Computed values

Q: What does DFT-PBEsol give for Au₃Cu₄In₂ (C2/m)?
A: The density of states within about 0.2 eV of the Fermi level is 0.291 states/eV per atom.

Q: What does DFT-PBEsol give for YCuSi (P4/nmm) (pressure: 1.5 GPa)?
A: The density of states within about 0.2 eV of the Fermi level is 0.384 states/eV per atom.